Formula, Space group, System, Theory, Result, experiment
NiThB2O6, "R-3, #148", (10-17)-oriented surface, r2SCAN+U, γ_surf 1.0 J/m², -
cadmium telluride, "Pm-3n, #223", -, r2SCAN+rVV10, crystal density 4.60 g/cm^3; energy relative to the most stable decomposition products 153 meV per atom; cohesive energy of the solid 2.28 eV atom⁻¹, "CdTe (F-43m): cohesive energy 2.2 eV per atom; CdTe (zinc blende, F-43m): density 5.8 g/cm³"
NiLaLi, "Pnma, #62", -, PBEsol, crystal density 5.79 g/cm^3; total DOS at the Fermi energy 0.67 per eV per atom, -
Ga5V4O16(PO4)·H2O, P1, -, r2SCAN, computed band gap 3.8 eV, -
GaCH3Te, "P312, #149", substitutional Zn on the Ga site, "r2SCAN+rVV10, against HSE06's band edges", acceptor energy level EA measured from the top of the valence band 0.42 eV; distance of the deepest charge transition level from the closer band edge 0.42 eV; acceptor-related emission peak energy 1.54 eV; classical capture barrier height in the configuration coordinate diagram 2.92 eV, -
AlScZn2O5, "P63/mmc, #194", -, r2SCAN, shear modulus 65 GPa; elastic modulus 174 GPa, -
CuRuTi2, "P4/mmm, #123", (311)-oriented surface, r2SCAN, work function Φ 3.8 eV, -
barium nickel vanadate, "R-3, #148", -, r2SCAN+U, shear modulus 45 GPa; elastic modulus 113 GPa, -